Calculated properties

Ti-doped Si (Fd-3m, 3.12 at.% substitutional Ti, 1.5×10²¹ cm⁻³), periodically doped with neutral impurities, r2SCAN cell parameters from before doping, excluding SOC / TASK on r²SCAN geometries (remark: not checked against measurements) / mean energy of the Ti d level in the conduction band (above the valence band edge) 1.79 eV / bottom of the Ti d level in the conduction band (above the valence band edge) 0.97 eV / top of the Ti d level in the conduction band (above the valence band edge) 2.83 eV / filling of the Ti d level in the conduction band 0.0 % / share on Ti of the Ti d level in the conduction band 60 %